P21/c ZrO<sub>2</sub> with 6.25% of the cations replaced by Tb, charge-balanced by O vacancies at 1.56% site concentration, σ = 0, single SQS configuration, Zr<sub>30</sub>Tb<sub>2</sub>O<sub>63</sub> | PBEsol (remark: not checked against measurements) | mean optical dielectric constant: 5.20
niobium- and nitrogen-doped tetragonal ZrO<sub>2</sub> (space group P42/nmc) with Nb on 3.12% of the cation sites and N on 1.56% of the anion sites, σ = 0, single SQS configuration, Zr<sub>31</sub>NbO<sub>63</sub>N | PBEsol (remark: not checked against measurements) | mean optical dielectric constant: 5.68
tetragonal Hf<sub>0.5</sub>Zr<sub>0.5</sub>O<sub>2</sub> (P42/nmc), epitaxially strained to the (001) plane of the polar phase at -3% biaxial strain, in its own lowest-energy orientation, single Hf<sub>16</sub>Zr<sub>16</sub>O<sub>64</sub> SQS | r2SCAN+rVV10 (remark: not checked against measurements) | mean optical dielectric constant: 4.93
tetragonal (P42/nmc) ZrO<sub>2</sub>:Be with Be at a cation-site fraction of 3.12% and compensating V_O at an O-site fraction of 1.56%, epitaxially strained to the (001) plane of the polar phase at -2% biaxial strain, in its own lowest-energy orientation, single Zr<sub>31</sub>BeO<sub>63</sub> SQS | PBEsol (remark: not checked against measurements) | mean optical dielectric constant: 5.50
tetragonal (P42/nmc) HfO<sub>2</sub>:Ba with Ba at a cation-site fraction of 3.12% and compensating V_O at an O-site fraction of 1.56%, epitaxially strained to the (111) plane of the polar phase at +1% biaxial strain, in its own lowest-energy orientation, single Hf<sub>31</sub>BaO<sub>63</sub> SQS | r2SCAN+rVV10 (remark: not checked against measurements; the tetragonal cell is distorted, and is tetragonal only on average) | mean optical dielectric constant: 4.74
monoclinic P21/c HfO<sub>2</sub>, film constrained in plane to the (101) net of the polar phase, biaxially strained by +1%, in its own energetically favored orientation | r²SCAN (remark: not checked against measurements; the monoclinic phase is strongly distorted) | mean optical dielectric constant: 4.47
Y+P co-substituted HfO<sub>2</sub> with the tetragonal P42/nmc structure (cation-site fractions: 9.38% Y, 9.38% P), σ = 0, single SQS configuration, Hf<sub>26</sub>Y<sub>3</sub>P<sub>3</sub>O<sub>64</sub> | PBEsol (remark: not checked against measurements; the tetragonal cell is distorted, and is tetragonal only on average; the cell is held, and may deform if free) | mean optical dielectric constant: 4.85
tetragonal (P42/nmc) HfO<sub>2</sub>:Yb with Yb at a cation-site fraction of 12.5% and compensating V_O at an O-site fraction of 3.12%, σ = 0, single SQS configuration, Hf<sub>28</sub>Yb<sub>4</sub>O<sub>62</sub> | PBEsol (remark: not checked against measurements; the tetragonal cell is distorted, and is tetragonal only on average; the cell is held, and may deform if free; nearer to cubic than to tetragonal) | mean optical dielectric constant: 5.04
yttrium- and fluorine-doped tetragonal Hf<sub>0.5</sub>Zr<sub>0.5</sub>O<sub>2</sub> (space group P42/nmc) with Y on 6.25% of the cation sites and F on 3.12% of the anion sites, σ = 0, single SQS configuration, Hf<sub>15</sub>Zr<sub>15</sub>Y<sub>2</sub>O<sub>62</sub>F<sub>2</sub> | HSE06 (remark: not checked against measurements; the tetragonal cell is distorted, and is tetragonal only on average) | mean optical dielectric constant: 4.47
tetragonal (P42/nmc) ZrO2 with N on 3.12% of the anion sites and F on 3.12% of the anion sites, stress-free, Zr32O60N2F2 cell | PBEsol (remark: not checked against measurements) | mean optical dielectric constant: 5.61
(Al,Sc):ZrO<sub>2</sub>, tetragonal P42/nmc, 6.25% Al plus 6.25% Sc cation-site substitution with compensating vacancies on 3.12% of O sites, σ = 0, single SQS configuration, Zr<sub>28</sub>Al<sub>2</sub>Sc<sub>2</sub>O<sub>62</sub> | r²SCAN (remark: not checked against measurements; the tetragonal cell is distorted, and is tetragonal only on average) | mean optical dielectric constant: 4.89
Sn-doped polar orthorhombic Hf<sub>0.5</sub>Zr<sub>0.5</sub>O<sub>2</sub> (Pca2₁) with Sn on 18.8% of cation sites, σ = 0, single SQS configuration, Hf<sub>13</sub>Zr<sub>13</sub>Sn<sub>6</sub>O<sub>64</sub> | PBEsol (remark: not checked against measurements) | mean optical dielectric constant: 5.29
Gd,F-codoped monoclinic Hf<sub>0.5</sub>Zr<sub>0.5</sub>O<sub>2</sub> (P21/c) with Gd on 3.12% of cation sites and F on 1.56% of anion sites, σ = 0, single SQS configuration, Zr<sub>16</sub>Hf<sub>15</sub>GdO<sub>63</sub>F | LDA (remark: not checked against measurements) | mean optical dielectric constant: 5.09
tetragonal (P42/nmc) ZrO<sub>2</sub>:Ca with Ca at a cation-site fraction of 3.12% and compensating V_O at an O-site fraction of 1.56%, σ = 0, single SQS configuration, Zr<sub>31</sub>CaO<sub>63</sub> | LDA (remark: not checked against measurements) | mean optical dielectric constant: 5.52
tetragonal P42/nmc ZrO<sub>2</sub> with N occupying 3.12% of anion sites and compensating V_O on 1.56% of O sites, no applied stress or strain, modeled with a Zr<sub>32</sub>O<sub>61</sub>N<sub>2</sub> cell | r²SCAN (remark: not checked against measurements) | mean optical dielectric constant: 5.18
tetragonal (P42/nmc) ZrO2 with La on 12.5% of the cation sites and F on 6.25% of the anion sites, stress-free, one quasi-random Zr28La4O60F4 cell | LDA (remark: not checked against measurements; the tetragonal cell is distorted, and is tetragonal only on average) | mean optical dielectric constant: 5.33